Calculated properties

Formula  Symmetry  Case  Functional  Formation energy per atom [eV/atom]  experimental value
Ag₄PtSe₃ (silver platinum selenide)  P2₁/c, no. 14  -  r²SCAN+rVV10  -0.17  -
In₂HfO₅ (indium hafnium oxide)  Cmcm, no. 63  -  r2SCAN  -2.51  -
BiScO₂ (bismuth scandium oxide)  P1̄, no. 2  -  r²SCAN+rVV10  -2.62  -
Cl1 O3 Te1 Y3  R3m, no. 160  -  r2SCAN  -3.27  -
Ge2 O6 V1  C2/c, no. 15  -  r²SCAN+U  -2.01  -
Ga₅Ge₂ (gallium germanide)  Aea2, no. 41  -  r2SCAN  0.01  -
SO2F2  Fmm2  -  r²SCAN+rVV10  -1.67  -
Ni1 O4 Se2 Ta2  Pm, no. 6  -  r²SCAN+rVV10  -2.07  -
SrZnNiO₃ (strontium zinc nickel oxide)  Pmmm, no. 47  -  r²SCAN+U  -1.89  -
triuranium silicide  I4/mmm, no. 139  -  r2SCAN  -0.26  U3Si (I4/mcm): formation enthalpy -22 kcal/mol, or -0.239 eV/atom (298 K)
InAlO₃ (indium aluminum oxide)  P31c, no. 159  NSP calculation  r²SCAN+U  -2.60  -
In₂MoO₆ (indium molybdenum oxide)  P2/c, no. 13  -  r2SCAN  -1.94  -